First-principles data

compound; space group; case; theory; remark; result
amorphous oxide of Ga and Zn in the atomic ratio 1:5; -; "Ga atom (neighbours O at 1.81, 1.82, 1.88 and 1.90 Å; nearest metal Zn at 2.83 Å; 3.18 Å from the defect) at an O vacancy (charge +1; the missing O was bonded to 1 Ga and 3 Zn; nearest metals Ga at 1.7 Å, Zn at 2.0 Å, Zn at 2.6 Å, Zn at 2.8 Å and Ga at 3.2 Å)"; HSE06 on r2SCAN geometries; "a learned potential made the glass; this form is never the stable one in HSE06"; "net s spin on the atom (in its PAW sphere) -0.001 electrons; net p spin on the atom (in its PAW sphere) -0.002 electrons; net d spin on the atom (in its PAW sphere) 0.001 electrons"
C on Si's site near the interface of nitrided SiO2 on the polar faces of 4H-SiC; -; 0.7 Å into the 4H-SiC from interface 1, the Si face, (0001), of 4H-SiC against nitrided SiO2, at a site bonded to 3 C + 1 N; HSE06 hybrid DFT; "one site in one model; this method missed its lab check; includes rebonding"; "vertical level above valence band of 4H-SiC (charge +1 to 0) 1.64 eV; relaxation energy after the vertical transition (charge +1 to 0) 1.28 eV; mass-weighted displacement ΔQ between the charge states (+1/0) 4.1 amu^½ Å"
Si3Ti5; No. 193; Ga replacing Ti (Ga(Ti)), energetically preferred site among the inequivalent ones; r2SCAN meta-GGA; -; "magnetic moment of Ga 0.01 μB; relaxation volume -1.2 Å³; shortest Ga-Ti distance 2.54 Å; shortest Ga-Si distance 2.67 Å"
N_i near the SiO2/Si3N4 interface; -; 1.1 Å inward from interface 2 in amorphous SiO2, bonded to 1 N + 1 Si at q = +1 and to 3 Si at q = -3; HSE06 hybrid DFT; "one site in one model; a metastable level; includes a wider rearrangement of the stack; the defect moves or rebonds away from this site; not converged with the cell's size; an unsure charge correction; this method missed its lab check; includes rebonding"; "vertical level above valence band of amorphous Si3N4 (charge -2 to -3) 4.36 eV; relaxation energy after the vertical transition (charge -2 to -3) 2.22 eV; vertical level above valence band of amorphous Si3N4 (charge -3 to -2) 0.77 eV; relaxation energy after the vertical transition (charge -3 to -2) 1.37 eV; mass-weighted displacement ΔQ between the charge states (-2/-3) 6.6 amu^½ Å"
reaction Ir(C2H4)2(acac)* → Ir(C2H4)(acac)* + C2H4* on Ir(111) precovered with 5.6 CO per nm²; -; 1.61 nm² cell, acac: acetylacetonate; r2SCAN+rVV10//rev-vdW-DF2; "the same calculation in rev-vdW-DF2 missed its lab check on clean surfaces' barriers; it binds differently on the clean surface; the clean surface's value is doubtful"; energy of the transition state less that on the clean surface, both relative to the gas 1.08 eV
alpha-Al2O3; R-3c; C on Al's site next to Ca on Al's site, charge -2, atom: Ca with 6 O at 2.07 to 2.36 Å and 1 C at 2.79 Å, part of the defect; PBEsol ΔSCF on r2SCAN geometries; such values missed their lab check, which had only other elements; core-level Ca 2p binding-energy shift (relative to Ca on Al's site at charge -1) 0.18 eV
amorphous In-Ga-Zn oxide (In:Ga:Zn = 1:1:2); -; "O atom (bonded to 1 In, 1 Ga and 1 Zn; 2.99 Å from the defect) at an O vacancy holding two H (charge +2; as one H on metal and a hydroxyl; the missing O was bonded to 1 In, 1 Ga and 2 Zn; nearest metals Zn at 2.0 Å, Zn at 2.0 Å, In at 2.2 Å, Ga at 2.4 Å and Zn at 3.4 Å)"; LAK on r2SCAN geometries; "such values missed their lab check; a learned potential made the glass"; quadrupole coupling C_Q of ¹⁷O 5.46 MHz
wurtzite AlN; -; Mg replacing Al next to Sc replacing Al (Mg(Al)–Sc(Al)), charge 0, spin 1/2, about Cs symmetry, nucleus: Al with 4 N at 1.89 to 1.90 Å, 2.86 Å from the atom with the most spin; HSE06 hybrid DFT; the isotropic part lacks core polarization; "principal ²⁷Al hyperfine value (smallest in size) 7.70 MHz; principal ²⁷Al hyperfine value (middle in size) 7.70 MHz; principal ²⁷Al hyperfine value (largest in size) 8.96 MHz"
aqueous-phase reaction of HF with SiH(SiH3)2-SiH3 (Si cluster model) that breaks the Si-Si bond; -; etchant at 1 mol/L, no additional explicit waters, direct adduct-free path; LC-ωPBE-D3(BJ)/SMD//B3LYP-D4; "this method missed its lab check; the change with temperature is unreliable"; log10 of the Eyring rate per bond in s⁻¹ (80 °C, 1 mol/L of etchant) -16.4
CSi; No. 186; wurtzite, uniaxial tension along [10-10], all other stress components relaxed; DFT (PBEsol); -; "true tensile stress (at 15% tensile strain) 51.9 GPa; true tensile stress (at 17.5% tensile strain) 54.6 GPa; true tensile stress (at 18.6% tensile strain) 54.6 GPa; true tensile stress (at 20% tensile strain) 54.4 GPa; true tensile stress (at 22.5% tensile strain) 49.5 GPa"
amorphous oxide of In and Ga in the atomic ratio 3:1; -; "In atom (bonded to 6 O; 2.60 Å from the defect) at interstitial H (charge +1; as a hydroxyl; nearest metals Ga at 2.5 Å, In at 2.5 Å, In at 2.6 Å, In at 2.6 Å and In at 3.1 Å)"; r2SCAN meta-GGA; "such values missed their lab check, which had only other elements; a learned potential made the glass"; "quadrupole coupling C_Q of ¹¹⁵In -212 MHz; field-gradient asymmetry η 0.62"
gas-phase abstraction Al(CH3CH(CH3)O)(CH3)2 + F → Al(CH3CH(CH3)O)(CH2)(CH3) + HF; -; -; ωB97M-V//ωB97X-D3(BJ); -; "reaction enthalpy at 298 K -146.1 kJ/mol; Gibbs energy of reaction at 100 °C and 1 bar -150.9 kJ/mol; Gibbs energy of reaction at 200 °C and 1 bar -152.7 kJ/mol; Gibbs energy of reaction at 300 °C and 1 bar -154.5 kJ/mol; Gibbs energy of reaction at 400 °C and 1 bar -156.4 kJ/mol"